Calculated properties

- ZnInSbTe in R3m, #160: DFT (LDA) (remark: doubtful: the gap is so narrow that the bands may be inverted) m_h* (harmonic average over directions) 0.056 m_0
- SbS2 in C2/m, #12: r2SCAN+D3(BJ) m_h* (harmonic average over directions) 0.499 m_0
- ordered GaTe0.5S0.5 in R3m, #160, -3% uniaxial strain along [1-100]: rev-vdW-DF2 (remark: doubtful) m_h* (harmonic average over directions) 0.268 m_0
- higher manganese silicide Mn4Si7, +0.8% uniaxial strain along [001]: TM (remark: doubtful: the cell isn't fully relaxed) m_h* (harmonic average over directions) 2.018 m_0, strain energy 0.803 meV/atom, uniaxial stress σ (positive in tension) 2.865 GPa